At the RPBE level, O diffusion along the coincidence interface of Cu(111) with C-terminated 3C-SiC(-1-1-1) (coincidence-site match of 13:9 surface cells, θ = 13.9°, SiC strain -1.4%, -1.4%) (remark: the same calculation in r2SCAN missed its lab check; an idealized interface) shows an activation energy Q for diffusion parallel to [1̄01], incl. any defect formation of 1.34 eV, an activation energy Q for diffusion parallel to [12̄1], incl. any defect formation of 1.34 eV, an activation energy in the easiest direction minus the bulk value of 0.88 eV and an effective boundary activation energy with segregation, Qgb + E_seg, minus the bulk activation energy (lowest-Q direction) of -0.24 eV. According to RPBE, N diffusion along the Σ9 (114)[1-10] symmetric tilt grain boundary in bcc W (remark: the same calculation in r2SCAN missed its lab check) has an activation energy Q for diffusion parallel to [11̄0], incl. any defect formation of 0.89 eV, an activation energy Q for diffusion parallel to [221̄], incl. any defect formation of 2.74 eV, an activation energy in the easiest direction minus the bulk value of 0.21 eV and an effective boundary activation energy with segregation, Qgb + E_seg, minus the bulk activation energy (lowest-Q direction) of -2.22 eV. At the GGA-PBEsol level, hafnium diffusion along the Σ5 (210)[001] symmetric tilt grain boundary in fcc copper (remark: the same calculation in r2SCAN missed its lab check) shows an activation energy Q for diffusion parallel to [001], incl. any defect formation of 1.76 eV, an activation energy Q for diffusion parallel to [12̄0], incl. any defect formation of 2.05 eV, an activation energy in the easiest direction minus the bulk value of 0.02 eV and an effective boundary activation energy with segregation, Qgb + E_seg, minus the bulk activation energy (lowest-Q direction) of -1.24 eV. At the RPBE level, P transport along the coincidence interface of Rh(111) with SiO₂(0001) (α-quartz, O-terminated) (coincidence-site match of 13:4 surface cells, θ = 13.9°, SiO₂ strain -1.5%, -1.5%) (remark: the same calculation in r2SCAN missed its lab check; an idealized interface; metastable, as the host can rebuild around the defect) shows an activation energy Q for diffusion parallel to [1̄01], incl. any defect formation of 1.55 eV, an activation energy Q for diffusion parallel to [12̄1], incl. any defect formation of 1.55 eV, an activation energy in the easiest direction minus the bulk value of -0.36 eV and an effective boundary activation energy with segregation, Qgb + E_seg, minus the bulk activation energy (lowest-Q direction) of -1.96 eV. At the GGA-PBEsol level, Ru diffusion along the symmetrical [11̄0] tilt boundary (Σ = 3, (111) boundary plane) in face-centred cubic Ir (remark: the same calculation in r2SCAN missed its lab check) shows an activation energy Q for diffusion parallel to [11̄0], incl. any defect formation of 4.11 eV and an activation energy Q for diffusion parallel to [112̄], incl. any defect formation of 4.11 eV. According to RPBE, silicon diffusion along the (101̄3)[12̄10] symmetric tilt grain boundary in hexagonal close-packed ruthenium (remark: the same calculation in r2SCAN missed its lab check) has an activation energy Q for diffusion parallel to [12̄10], incl. any defect formation of 2.89 eV, an activation energy Q for diffusion parallel to [303̄2̄], incl. any defect formation of 4.18 eV, an activation energy in the easiest direction minus the bulk value of -1.12 eV and an effective boundary activation energy with segregation, Qgb + E_seg, minus the bulk activation energy (lowest-Q direction) of -1.78 eV. According to GGA-PBEsol, O diffusion along the Σ19 (116)[1-10] symmetric tilt grain boundary in bcc Mo (remark: the same calculation in r2SCAN missed its lab check) has an activation energy Q for diffusion parallel to [11̄0], incl. any defect formation of 0.69 eV and an activation energy Q for diffusion parallel to [331̄], incl. any defect formation of 2.55 eV. At the GGA-PBEsol level, silicon diffusion along the Σ5 (310)[001] symmetric tilt grain boundary in fcc rhodium (remark: the same calculation in r2SCAN missed its lab check; may depend on the cell's width) shows an activation energy Q for diffusion parallel to [001], incl. any defect formation of 1.76 eV, an activation energy Q for diffusion parallel to [13̄0], incl. any defect formation of 2.10 eV, an activation energy in the easiest direction minus the bulk value of -1.48 eV and an effective boundary activation energy with segregation, Qgb + E_seg, minus the bulk activation energy (lowest-Q direction) of -2.19 eV. According to RPBE, Co transport along the coincidence interface of Ru(0001) with TiN(111), Ti-terminated (coincidence-site match of 16:13 surface cells, θ = 13.9°, TiN strain 0.3%, 0.3%) (remark: the same calculation in r2SCAN missed its lab check; an idealized interface) has an activation energy Q for diffusion parallel to [21̄1̄0], incl. any defect formation of 3.89 eV, an activation energy Q for diffusion parallel to [011̄0], incl. any defect formation of 3.89 eV, an activation energy in the easiest direction minus the bulk value of -0.69 eV and an effective boundary activation energy with segregation, Qgb + E_seg, minus the bulk activation energy (lowest-Q direction) of -1.07 eV. At the r²SCAN level, Ta diffusion along the coincidence interface of Mo(001) with TiN(001) (coincidence-site match of 8:9 surface cells, θ = 45°, TiN strain -0.7%, -0.7%) (remark: this method missed its lab check; an idealized interface) shows an activation energy Q for diffusion parallel to [010], incl. any defect formation of 2.76 eV and an activation energy Q for diffusion parallel to [1̄00], incl. any defect formation of 2.76 eV. According to r²SCAN, Ti diffusion along the coincidence interface of Ir(111) with Si-terminated 3C-SiC(111) (matched at 4:3 surface cells, rotated by 30°, SiC strained by 1.9% and 1.9%) (remark: this method missed its lab check; an idealized interface) has an activation energy Q for diffusion parallel to [1̄01], incl. any defect formation of 4.09 eV, an activation energy Q for diffusion parallel to [12̄1], incl. any defect formation of 4.09 eV, an activation energy in the easiest direction minus the bulk value of -0.34 eV and an effective boundary activation energy with segregation, Qgb + E_seg, minus the bulk activation energy (lowest-Q direction) of -0.53 eV. At the GGA-PBEsol level, H impurity diffusion in bulk bcc-Nb (remark: the same calculation in r2SCAN missed its lab check) shows an activation energy for diffusion (including any defect formation energy) of 0.15 eV.